First-principles data

compound  symmetry  method  remark  ω_max(Γ) [1/cm]
rhombohedral Cd5 S1 Se3 Te1  R3m  PET-MAD-S 1.6 (machine-learned potential)  without LO-TO splitting  271
tetragonal Al4 Ir3 Pt1  P4/mmm  PET-MAD-S 1.6 (machine-learned potential)  without LO-TO splitting  421
tetragonal Bi1 Mg1 Rb1  P4/nmm  SevenNet-0 (machine-learned potential)  without LO-TO splitting  193
monoclinic Ag2 Ba4 O1  P21/m  SevenNet-0 (machine-learned potential)  without LO-TO splitting  305
cubic Al1 Cu1 Pt1 Zr1  F-43m  GGA-PBEsol  without LO-TO splitting  253
trigonal Mg1 Mn2 O8  P-3m1  rVV10  without LO-TO splitting  981
Hf2PdNi3Al2  P3m1  PET-OMat-S (machine-learned potential)  without LO-TO splitting  343
CuAl11  C2/m  SevenNet-l3i5 (machine-learned potential)  without LO-TO splitting  281
rhombohedral Ni6 Pt1  R-3m  EAM (force field)  without LO-TO splitting  310
Ga7Al3  C2/m  PET-OMAD-S (machine-learned potential)  doubtful: it relaxed to a cell whose proportions differ from the given one's by over 8%; without LO-TO splitting  210
orthorhombic Ag1 Sc1 Se1 Sr1 Te2  Cmcm  GGA-PBEsol  without LO-TO splitting  218
orthorhombic ordered Mg0.5Zn0.5Se  Pmn21  GGA-PBEsol  without LO-TO splitting  303
tetragonal Co2 Ni1 Pd1  I-4m2  GGA-PBEsol  without LO-TO splitting  259
tetragonal Cu1 Ti1 W1  P4/nmm  GGA-PBEsol  without LO-TO splitting  286
tetragonal Cr1 N5 Ti2 Zr2  I4mm  GGA-PBEsol  not the ground state; without LO-TO splitting  664
hexagonal Ca1 Cu1 Sn1  P-62m  PET-OMAD-S (machine-learned potential)  without LO-TO splitting  199